{"compound": "CaSrCsO6I", "space_group": "No. 146", "method": "HSEsol", "remark": "doubtful: it includes the strain energy of another functional's geometry", "energy relative to the composition-weighted average of CsSr2O6I and CsCa2O6I in their R3 forms [meV atom⁻¹]": -10.38}